{"compound": "RbKMg6Cd2P6", "space_group": "Fmm2, no. 42", "method": "mBEEF", "KMg3CdP3–RbMg3CdP3 mixing energy (Pmm2 endmembers as reference) [meV per atom]": 0.666}